DFT results

KGdTe2O8 (space group Cmcm, #63) by r2SCAN → electron mass (along a) 0.43 m_e, electron mass (along c) 0.61 m_e, electron mass (along b) 0.66 m_e
AgScTe2 (space group P2/m) by r2SCAN+rVV10 → gap slope with pressure -67.1 meV/GPa, calculated gap slope with log volume 3.05 eV, calculated least direct gap slope with log volume 1.95 eV, hydrostatic bulk modulus 45.5 GPa
K2Mg3O4 (space group C2/c, #15) by r2SCAN shifted to the HSE06 gap → onset of direct absorption at 1 per μm 4.81 eV, calculated onset above band gap 0.24 eV, onset of direct absorption at 10 per μm 5.57 eV, direct absorption at 589 nm 0.00 per μm, efficiency of an ideal solar cell 0.5 μm thick by direct absorption 0.0 %
Cs2KScAs2 (space group Ibam, #72) by r2SCAN+rVV10 shifted to the HSE06 gap → calculated onset above band gap 0.02 eV, onset of direct absorption at 10 per μm 2.63 eV, direct absorption at 589 nm 3.0 per μm, efficiency of an ideal solar cell 0.5 μm thick by direct absorption 24.2 %
MgCo2Al3 (space group P4/mmm, #123) by r2SCAN → width of hyperbolic range 0.00 eV, mean interband ε2 from 800 to 2500 nm 27
K2CoO2 (space group P21/c, #14) by r2SCAN+U → hole mass (along c) 27 m_e
MgIn2VF6 (space group Fm-3m, #225) by r2SCAN+U → electron density of states mass 0.64 m_e, effective density of conduction states at 300 K 1.3e+19 per cm³, distance to the next conduction band of its spin 1.27 eV, distance to the conduction bottom of the other spin 0.11 eV, hole mass 36 m_e, hole density of states mass 32 m_e
Rb2CeBiSe4 (space group P2/m, #10) by HSE06 → calculated least direct gap 2.55 eV